Computed values

Compound  Symmetry  Case  Method  Remark  Result
PbHfS3  Pnma, orthorhombic  (010) surface, t_film = 3.8 Å  SevenNet-0 (machine-learned potential)  -  E_surf 0.28 J/m^2
Sn3ZnO4  Pmm2, orthorhombic  free-standing 2D crystal, 1-layer  r2SCAN+D3(BJ)  doubtful  ionization energy 5.12 eV
ordered Ta0.5Nb0.5C  Pmm2, orthorhombic  -  PBEsol  -  lattice parameter a 2.859 angstrom; cell parameter along the b axis 3.026 angstrom; c-axis length 5.242 angstrom
IrBi2  P2_1/c, monoclinic  (010) surface, t_film = 6.8 Å  PET-OMat-S (machine-learned potential)  -  E_surf 0.60 J/m^2
rocksalt lead selenide  -  S substitutional on Se, 1 in every 16 substituted  PBEsol  -  substitution energy 0.03 eV
α-LiH2N  -  neutral native H interstitial, 64 atoms per supercell, pure elements as reference  BLYP  doubtful: it includes the strain energy of another functional's geometry  ΔE_f 2.53 eV
barium hydride  Pnma, orthorhombic  (100) surface, t_film = 6.6 Å  vdW-DF-cx  -  ionization energy 4.41 eV
Zr5ScGaTe2  Amm2, orthorhombic  -  PET-OMat-S (machine-learned potential)  -  VRH shear modulus G 48.48 GPa; Hill-averaged Young's modulus 125.4 GPa; largest normal-mode wavenumber at the simulation cell's Brillouin-zone center 269.9 cm-1; ΔH_mix relative to Sc6GaTe2 (P-62m) and Zr6GaTe2 (P-62m) 2.278 meV atom⁻¹; polycrystalline Poisson's ratio ν (Hill average) 0.293; longitudinal wave velocity of the polycrystalline aggregate 4.882 km/s